Simulation summary

r²SCAN predicts that YCuMoWO8 [P1, triclinic] has an electron effective mass of 1.85 m_e.